Compound	Space group	System	Method	V/N [Å³/atom]
HfZrW2Si2	Fmm2	-	PBEsol	16
MnFeCo2Si2	P2_1/c	2:2 superlattice	PET-OMat-S (machine-learned potential)	12
Ba4Mg3Cd	Im-3m	-	r2SCAN+SOC	41
CoCuAuNi2	P4mm	1:1 superlattice	EAM (force field)	13